We ran HSE06 on Fe replacing Pt (site 2 of 5) in Pd3Pt12V (space group P4/mmm, no. 123) (Fe doping level: 8.33%) and found that its density of states within about 0.4 eV of the Fermi level is 0.521 states/eV per atom, its spin polarisation near the Fermi level is -15.95 %, its net spin moment of the cell is 10.71 μB and its largest spin moment on one atom is 3.813 μB.
We ran rev-vdW-DF2 on the (110) InZnLa2 surface (space group P4/mmm, no. 123) (5.3 Å thick layer) (remark: doubtful: the cells may differ in a second way, such as a distortion that only some of them made, so their differences needn't come from the stated change) and found that its density of states within about 0.2 eV of the Fermi level is 1.252 states/eV per atom.
When Sn2TiS4Te2 (space group Cm, no. 8) is calculated with rVV10 (remark: doubtful: the cell and its end members may not have kept one structure), the energy of mixing from Ti3S4Te2 and Sn3S4Te2 in the C2/m structure is 19.84 meV/atom.
We ran r2SCAN on the (100) Nb2HfN surface (space group P4/nmm, no. 129) (9.7 Å thick layer) and found that its work function is 3.51 eV.
When Zr replacing Ta (next to 12 Co, 3 Ta and 1 W) in Co8MoWTa2 (space group P3m1, no. 156) (1 out of 6) is calculated with PBEsol, the substitution energy is 0.05 eV.
When Cd replacing Ga in TaGaBaO5 (space group C2/c, no. 15) (1 out of 4) is calculated with HSE06, the calculated widest gap near the Fermi level is 2.785 eV, the calculated gap between filled and empty levels is 2.110 eV, the net spin moment of the cell is 1 μB and the largest spin moment on one atom is 0.633 μB.
When AlCuPtZr (space group F-43m, no. 216) is calculated with PBEsol, the elastic constant C44 is 41.78 GPa, the Poisson's ratio (Hill average) is 0.416, the longitudinal speed of sound in a polycrystal is 4.576 km/s, the transverse speed of sound in a polycrystal is 1.736 km/s and the elastic Debye temperature is 234.3 K.
When the (10-10) SnZnYb surface (space group P6_3mc, no. 186) (8.0 Å thick layer) is calculated with r²SCAN+SOC (remark: doubtful), the density of states within about 0.2 eV of the Fermi level is 3.556 states/eV per atom.
We ran r2SCAN on a (100) slab of ZnAu2Ca2 (approximately 11 Å thick, indexed in the unit cell of the ordered structure) and found that its work function is 2.79 eV.
When Be replacing Pd in CdI2-type palladium ditelluride (1 out of 9) is calculated with HSEsol, the density of states within about 0.4 eV of the Fermi level is 0.335 states/eV per atom.
We ran LDA on the (0001) Sn4Cu2Ni surface (space group R-3m, no. 166) (8.8 Å thick layer) and found that its work function is 4.09 eV.
We ran PBEsol on SnSr2Ba3S6 (space group C2, no. 5) and found that its volume is 28.9 Å³/atom.
When Mg2CdHgSeTe3 (space group Pm) is calculated with HSE06, the volume is 32.7 Å³/atom.
When V substituting for Nb in NbAu2 (space group P6/mmm) (1 in 9) is calculated with HSE06 (remark: doubtful), the net spin moment of the cell is 2.421 μB.
We ran PBEsol on PdMoTiZr (space group F-43m, no. 216) and found that its lowest optical phonon at the zone centre (negative if imaginary) is 174.6 cm⁻¹.
When a neutral Zr-on-Hf antisite (site 2 of 2) in Zr3Hf4N7 (space group C2/m, no. 12) (periodic cell with 42 atoms) is calculated with PBEsol, the density of states within about 0.4 eV of the Fermi level is 0.316 states/eV per atom.